First-principles data

Formula, Symmetry, Method, Formation energy [eV per atom]
LaRh5Sb2, "Immm, no. 71", r²SCAN, -0.5
La2HfRh3As4, "P-4m2, no. 115", r²SCAN, -1.1